Co3Pd5 (No. 123)
functional: r2SCAN
remark: metallic, and in good metals electrons carry most of the heat
ratio of bulk to shear moduli (K/G): 2.79
longitudinal wave velocity: 4.97 km s⁻¹
shear sound velocity: 2.45 km s⁻¹
mean sound speed: 2.75 km s⁻¹
Debye characteristic temperature: 343 K
minimum lattice thermal conductivity: 0.96 W/m-K

CaZr4Pd5 (P4/mmm)
functional: r2SCAN
remark: metallic, and in good metals electrons carry most of the heat
ratio of bulk to shear moduli (K/G): 3.64
longitudinal wave velocity: 4.29 km s⁻¹
shear sound velocity: 1.92 km s⁻¹
mean sound speed: 2.17 km s⁻¹
Debye characteristic temperature: 240 K
minimum lattice thermal conductivity: 0.62 W/m-K

BaPbTeO6 (No. 149)
functional: r2SCAN
ratio of bulk to shear moduli (K/G): 2.45
longitudinal wave velocity: 4.54 km s⁻¹
shear sound velocity: 2.34 km s⁻¹
mean sound speed: 2.62 km s⁻¹
Debye characteristic temperature: 305 K
minimum lattice thermal conductivity: 0.79 W/m-K

Y3CrGa3Ge2 (No. 189)
functional: r2SCAN
remark: metallic, and in good metals electrons carry most of the heat
ratio of bulk to shear moduli (K/G): 1.41
longitudinal wave velocity: 5.09 km s⁻¹
shear sound velocity: 3.08 km s⁻¹
mean sound speed: 3.40 km s⁻¹
Debye characteristic temperature: 373 K
minimum lattice thermal conductivity: 0.85 W/m-K